Simulation summary

Task: estimate the PBEsol ΔSCF on r²SCAN+rVV10 geometries result for a surface Co atom (bonded to H and 9 Co; 0.1 Å above the adsorbate-free surface's top heavy atom) beside intact adsorbed SiH(NMe2)3 on bare Co(0001) surface (coverage = 1.19/nm2) (remark: its lab check passed, but had no case like this; at best metastable, as a reacted form is lower; about the mean of a spin-split line).
Answer: ΔBE(Co 2p3/2) vs. the substrate peak -0.14 eV